First-principles data

[DFT (PBE)] tetragonal IrRh2Al (P4/mmm, #123): mean Fermi velocity = 3.730 10⁵ m/s
[DFT (PBEsol)] Sn3S4Se2, sheet: mean distance to the nearest neighbour = 2.600 Å, height between the outermost atoms = 3.109 Å, lattice constant a = 3.699 Å, lattice constant b = 19.20 Å, mean distance from the Sn site to its 6 nearest neighbours = 2.617 Å
[DFT (PBEsol)] PbSe, 2D sheet: mean distance to the nearest neighbour = 2.787 Å, height between the outermost atoms = 2.825 Å, lattice constant a = 4.323 Å, mean distance from the Pb site to its 5 nearest neighbours = 3.003 Å
[DFT (PBEsol)] InAl4Sb5 (R3m) (remark: doubtful): mean electron effective mass = 0.16 electron masses
[DFT (PBEsol)] rhombohedral Sc2O3 (R-3c, #167), under 2 GPa: lowest optical phonon at the zone centre (negative if imaginary) = 209.3 cm⁻¹, mean electronic relative permittivity = 4.828, long-wavelength refractive index (mean over directions) = 2.197, birefringence (extraordinary less ordinary index) = -0.086 [measured: Sc2O3 (Ia-3) at ambient pressure: electronic permittivity = 3.96 (square of refractive index); Sc2O3 (phase not stated) at ambient pressure: refractive index = 1.994 (at 589 nm, only one index listed)]
[DFT (PBE)] orthorhombic HfZr (Cmmm, #65): volume = 22.6 Å³ per atom
[RPBE+D3] trigonal Al2NP (P3m1, #156): lowest optical phonon at the zone centre (negative if imaginary) = 143.1 cm⁻¹
[PBE+D3] trigonal K2Sb2Al2O7 (P-3m1, #164): calculated smallest direct gap = 3.622 eV